crystal, symmetry, system, theory, remark, result
Sr2NiTeO6, I4/m, "Lu_{Sr} center, sublattice concentration 1/6", GGA-PBEsol, not the ground state, "lattice parameter a 5.561 angstrom; cell length c 7.939 angstrom; ⟨dNN⟩ (dopant site, 8-fold coordination) 2.489 angstrom; change in average atomic volume 0.013 %"
Mg2ZnO3, P21/m, "(100) surface, 5.1 Å film", PBE+U, doubtful: it includes the strain energy of another functional's geometry, E_surf 2.20 J m-2